Computed values

Task: estimate the TASK on r²SCAN+rVV10 geometries result for an MFM capacitor of tetragonal (P4mm) PbZr0.5Ti0.5O3 (001) with its TiN(001) top and bottom electrodes shorted (16 cation planes thick, ending in (Zr,Ti)O2 below and PbO above, ordered alloy, rock-salt TiN strained to fit the film, abrupt single-domain model, at the bottom electrode) (remark: the same calculation in r2SCAN+rVV10 missed its lab check; the electrode is strained by up to 5.5%; sensitive to spin; carriers spilled into the film in r2SCAN+rVV10, so barriers and fields reflect a pinned band edge, not the interface; electrons in the film probably pin an interface's barrier; includes any change in the interface's bonding).
Answer: change in the interfacial barrier EC − EF on ferroelectric switching (P away from minus toward the electrode) 0.73 eV

Q: What does HSE06 give for a substitutional manganese impurity at the hafnium site in zircon-type HfSiO4 (charge -1, spin 2, about C2v symmetry, nucleus: O with 1 Si at 1.64 Å, 1 Mn at 1.97 Å and 1 Hf at 2.28 Å, 1.97 Å from the atom with the most spin, mean of 2 alike) (remark: the sign means little, as η is near 1)?
A: The e²qQ/h for ¹⁷O is -4.58 MHz and the quadrupole asymmetry parameter is 0.92.